Compound	Symmetry	System	Functional	Remark	Result
gas-phase reaction As(OiPr)3 → As(OH)(OiPr)2 + propene	-	-	PBE0-D3(BJ)	not checked against measurements	ΔH_rxn at 298 K 68.2 kJ/mol; ΔS_rxn at 298 K and 1 bar 185 J/(mol K)
HfO₂ on GaAs(001) (Ga-term.)	-	mean line of the regular O atoms inside the amorphous HfO2 in a stack	HSE06 ΔSCF	one small model of the interface	oxygen 1s core-electron binding energy (ref. GaAs VBM, single-line experimental calibration) 529.65 eV
dissociation of RuHF₃ into RuHF₂ and F in the gas phase	-	-	r2SCAN-D4//ωB97X-D3(BJ)	not checked against measurements; a ground state's spin is unsure	ΔE_diss(0 K) 3.30 eV
bare MgO(100) surface	-	surface Mg atom (bonded to 5 O, and to N of the adsorbate; 0.1 Å above the adsorbate-free surface's top heavy atom; one of 3 alike) beside intact adsorbed Zr(NEtMe)4, coverage 0.71 × 10¹⁴ cm⁻²	PBEsol ΔSCF on r2SCAN+rVV10 geometries	its lab check passed, but had no case like this	XPS chemical shift of Mg 2p3/2 from the substrate component 0.41 eV
bare W(110)	-	surface W atom (bonded to 10 W, and to Si of the adsorbate; level with the adsorbate-free surface's top heavy atom) beside intact adsorbed SiF4, coverage 0.88 per nm²	r2SCAN ΔSCF on r2SCAN+rVV10 geometries	its lab check passed, but had no case like this; partly dissociated, with a bond stretched by over 18%; at best metastable, as a reacted form is lower	W 4f7/2 BE (vs. EF, one-point calibration to experiment) 30.88 eV; XPS chemical shift of W 4f7/2 from the substrate component -0.51 eV; ΔBE_initial(W 4f7/2) vs. substrate peak -0.40 eV; core-hole screening contribution to the W 4f7/2 BE shift relative to the substrate signal -0.11 eV
clean Cu(111)	-	(cyclopentadienyl)tris(dimethylamido)hafnium adsorbed on a full inhibitor layer of diethyl sulfide (bound by Et2S → C4H9S* + ½ H2; 2.7 per nm²), less one molecule per cell,, supercell area of 1.48 nm²	transition-state theory on rev-vdW-DF2//r2SCAN+rVV10	not checked against measurements; with estimated vibrations	kB T² d ln k_des/dT for molecular desorption at 250 °C 0.69 eV; log10 of the rate coefficient for molecular desorption in s⁻¹ at 150 °C 10.9; log10 of the rate coefficient for molecular desorption in s⁻¹ at 250 °C 12.5
gaseous HfCpH2	-	name: (cyclopentadienyl)dihydridohafnium	ωB97M-V//ωB97X-D3(BJ)	a ground state's spin is unsure	weight of Hf-centered 5d orbitals in the relaxed anion's excess-electron orbital 57 %; weight of C-centered 2p orbitals in the relaxed anion's excess-electron orbital 19 %; weight of Hf-centered 6s orbitals in the relaxed anion's excess-electron orbital 17 %; fraction of the relaxed anion's excess-electron orbital outside the occupied free-atom shells 6 %; r.m.s. radius of the attached electron's orbital in the geometry-optimised anion 2.1 Å
initially bare CoSi2(111), ending in a Si-Co-Si trilayer, after adsorbing 24.6 H per nm²	-	cell area 1.10 nm²	r2SCAN+rVV10	a rebuilt layer, which a real surface needn't reach	mean Bader charge before modification of surface Si bonded to 1 H of the added atoms 0.47 e; mean net atomic charge (Bader) after modification, surface Si with 1 added H neighbours 1.24 e; average initial length of the Si–Co back bonds left unbroken by the modification, for surface Si atoms that bond to 1 added H 2.283 Å; avg. Si-Co back bond length, modified surface, intact bonds, surface Si with 1 added H 2.291 Å
tungstenite (tungsten disulphide)	#194	lead atom occupying a tungsten lattice site	DD-RSH-CAM	spin-orbit coupling matters here, and is left out	(−/2−) charge transition level above the VBM 1.07 eV; (−/2−) charge transition level below the CBM 0.55 eV
bare Ru(0001) versus methylated amorphous SiO2 (a model of SiOCH), with 2.8 Si-CH3 and 1.4 OH per nm²	-	initial uptake of bis(ethylcyclopentadienyl)ruthenium after the inhibitor benzenethiol (100 Pa; a full layer wherever it stays), precursor at 10 Pa	transition-state theory on optB88-vdW//r2SCAN+rVV10 (no better than guessing on published processes)	r2SCAN+rVV10 missed its lab check on sticking probabilities; first steps on ideal surfaces, not a film's selectivity; one patch of a glass that a learned potential made; the limits are for a further step that takes 1 s or no time; the slab may have a lower form; this approach missed its lab check on selectivity; uptake on Ru(0001) is rough; uptake on SiOCH may be too high	lower limit of log10 of the uptake-rate ratio Ru(0001)/SiOCH at 150 °C -10.5; lower limit of log10 of the uptake-rate ratio Ru(0001)/SiOCH at 250 °C -6.5; lower limit of log10 of the uptake-rate ratio Ru(0001)/SiOCH at 350 °C -6.3; log10(uptake rate on Ru(0001) / uptake rate on SiOCH) at 150 °C, upper limit -2.6; log10(uptake rate on Ru(0001) / uptake rate on SiOCH) at 250 °C, upper limit -3.1; log10(uptake rate on Ru(0001) / uptake rate on SiOCH) at 350 °C, upper limit -3.4
[Sb(C₂H₄NO₂)(OH)₂(H₂O)] species in an aqueous medium	-	roughly square pyramidal, singlet, ligand bound by 1 amine N and 1 carboxyl O; ligand, in any protonation state: glycinate	B3LYP-D4/C-PCM with 12 explicit outer waters	a species may have a lower form	average bond distance between Sb and the carboxyl O of the ligand 2.179 Å; average Sb–N(amino) bond distance 2.464 Å; mean Sb–OH bond distance 2.058 Å; mean Sb–O(water) bond distance 2.833 Å; number of solute–H···OH₂ hydrogen bonds to the outer waters 6; number of solute–outer water hydrogen bonds with the solute as acceptor 6
amorphous phase of In-Ga-Zn-O with 5:1:3 cation stoichiometry	-	Zn atom (bonded to 5 O; to 4 O without the defect; 2.41 Å from the defect) at interstitial H (charge -1; as a hydroxyl; nearest metals Zn at 2.4 Å, In at 2.6 Å, In at 2.7 Å, In at 2.7 Å and In at 2.8 Å)	HSE06 on r2SCAN geometries	such values missed their lab check; a learned potential made the glass; it may ionize in a larger cell; metals trap two of the electrons, and in HSE06 such forms are almost never as stable as charge +1	nuclear quadrupole coupling constant C_Q of ⁶⁷Zn 19.1 MHz
amorphous WO3 with 4.1 OH per nm² (a model of tungsten's native oxide)	-	reaction [C4H9O3P]H* + MoCl5 → [C4H9O3P]MoCl4* + HCl at a full inhibitor layer of butylphosphonic acid (bound by BuPO3H2 + OH* → PC4H10O3* + H2O; 1.4 per nm²), 1.46 nm² cell, gas at 10 Pa	transition-state theory on optB88-vdW//r2SCAN+rVV10	not checked against measurements; no saddle was found; one patch of a glass that a learned potential made; the products lie above the transition state; with estimated vibrations	log10 of the reaction probability at 400 °C -3.7
Sr₂Pt₂Cd intermetallic	#71	r2SCAN-relaxed structure, a < b < c	r2SCAN meta-GGA	-	Sharvin conductance per unit area through the (111) plane 0.504 ×10¹⁵ S/m²
gas-phase dissociation SiF3(dmae) → SiF3 + dmae	-	dmae: 2-dimethylaminoethoxo	B2GP-PLYP-D3(BJ)//ωB97X-D3(BJ)	not checked against measurements	ΔE_diss(0 K) 5.63 eV
fluorinated β-Ga₂O₃(010) with 11.6 F/nm²	-	top Ga atom (originally bonded to 3 F and 2 O) carrying 3 CH3 (the surface has 3 F fewer), cell area 1.37 nm²	r2SCAN+rVV10	a state may be metastable; the surface is metastable, as it has a lower form	Ga Bader charge 1.41 e; net Bader charge of all ligands -0.97 e; outward displacement of the Ga atom 2.77 Å; smallest bond length linking the gallium atom to the surface 2.05 Å; residual coordination number of the Ga atom to the surface 1
gaseous TaCl4(NH2)	-	name: amidotetrachlorotantalum	ωB97X-D3(BJ)	-	zero-point vibrational energy (ZPVE) 0.862 eV; smallest harmonic wavenumber 75 cm-1; maximum harmonic vibrational wavenumber 3705 cm-1
self-trapped holes (a peroxide at charge +2) in amorphous In-Ga-Zn oxide (In:Ga:Zn = 1:3:6)	-	on atoms within a few Å of an O site at the top of the valence band, originally bonded to Ga at 1.86 Å, Zn at 1.92 Å, In at 2.11 Å	HSE06 (relaxed in HSE06)	a learned potential made the glass; not checked against measurements, and a related check on crystals missed; one site in one model; a lower form of another sort isn't counted	effective electron–electron correlation energy U -0.26 eV
OH⁻-induced splitting of Hf(OH)₃-OHf(OH)₃ (HfO₂ model cluster) at its Hf–O bond under aqueous conditions	-	extra explicit H2O: 4, etchant: 1 mol/L, reaction type: hydrolysis	B3LYP-D4/C-PCM	this method missed its lab check; the metal has fewer neighbors than in many solids, so may react far more easily than its film; the metal may hold too few waters; ωB97M-V's barriers on metals are below measured ones; forms with a further bridge, which can be much lower, were left out	Gibbs energy change at 25 °C on going from the structure at the foot of the ωB97M-V barrier to the one at its top 45.2 kJ/mol
aqueous conversion of [Al(C2H6O7P2)(H2O)5]⁺ (octahedral, singlet, ligand bound by 1 phosphoryl O, protonated at alcohol O and phosphoryl O ×2) to [Al(C2H6O7P2)(H2O)4]⁺ (octahedral, singlet, ligand bound by 2 phosphoryl O, protonated at alcohol O and phosphoryl O ×2)	-	balanced by liquid water; ligand, in any protonation state: 1-hydroxyethane-1,1-diphosphonate	ωB97M-V/SMD//B3LYP-D4 with 12 explicit outer waters and a learned potential's vibrations	not checked against measurements; unsure by about 10 kJ/mol	ΔG°(25 °C) 9.0 kJ/mol
InGaZnO₄ (space group R3m) doped with 1.4×10²¹ cm⁻³ Sn on 11.1% of the In sites	-	periodically doped crystal, Ga and Zn segregated by layer, neutral dopants, cell held at the pristine r2SCAN size and shape, no spin-orbit interaction	HSE06 on r2SCAN geometries	not checked against measurements	doping-induced valence band edge shift (aligned at the host cores) 0.007 eV; remaining spectral weight at the top of the valence band 100 %; tin character of the valence band edge 0.0 %; dopant-induced CB edge shift (host-core reference) -0.264 eV; CBM spectral weight 98 %; percentage contribution of tin to the conduction band minimum (CBM) 4.5 %
bare TiN(100) surface	-	ordered monolayer of the carboxylic acid C5H10O2 (R-COOH → RCOO* + ½ H2, R = butyl), 3.74 molecules per square nanometre, with 1 in the computational cell	r2SCAN+rVV10 on rev-vdW-DF2 geometries	not checked against measurements	reaction energy per molecule relative to the uncoated surface and gas-phase molecules (negative = favorable) -2.80 eV; work function Φ of the uncoated substrate 2.79 eV
the aqueous equilibrium [B(OH)4]⁻ + C4H6O6 ⇌ [B(C4H4O6)(OH)2]⁻ + 2 H2O	-	ligand, in any protonation state: L-tartrate	DLPNO-CCSD(T)/CBS//B3LYP-D4 plus ωB97M-V/SMD solvation with no outer waters	not checked against measurements, and ωB97M-V/SMD's mean absolute error on binding constants is 8.1 log units	log Keq at 25 °C 11.4
an extra Co atom in amorphous HfSiO4	-	charge 0, mean over cells	r2SCAN meta-GGA	a learned potential made the glass	q_Bader(Co) at the starting point of migration 0.41 e; M_tot (initial state of migration) 1.7 μ_B; nearest-neighbor distance of Co in the initial state of migration 1.92 Å; initial-state strain energy of the glass matrix for migration 1.27 eV